Simulation summary

formula & space group & functional & normalized volume derivative of the magnetic moment, (V/M)(dM/dV) & bulk modulus −V(∂P/∂V) [GPa] \\
\hline
tetragonal CaLa$_2$Ga$_2$ & P4/mbm & r²SCAN & -0.33 & 46.0 \\
orthorhombic YCrFe$_{11}$ & Imm2 & r²SCAN & 0.69 & 137 \\
trigonal MnAlIrO$_6$ & P$\bar{3}$1c & r²SCAN+U & 2.20 & 167 \\
monoclinic La$_4$Pd$_2$N & C2/m & r²SCAN & 2.10 & 62.3 \\
monoclinic Y$_8$CuAg$_2$ & C2/m & r²SCAN & 1.54 & 51.5 \\
rhombohedral BaCr$_6$S$_8$ & R$\bar{3}$ & r²SCAN & 0.47 & 53.4 \\
monoclinic PdCrTe$_4$ & P2/m & r²SCAN+rVV10 & 0.36 & 43.2 \\
orthorhombic Y$_2$MgCo$_2$ & Cmmm & r²SCAN & 0.87 & 56.6 \\
ZrFePt6 & P4/mmm & r²SCAN & 0.22 & 244 \\
Zr2NiAl3 & P63/mmc & r²SCAN & 1.31 & 129 \\
monoclinic SrCa$_6$La & C2/m & r²SCAN & 0.73 & 17.3 \\
CCoLa$_2$Ni & No. 123 & r²SCAN & 3.00 & 88.4 \\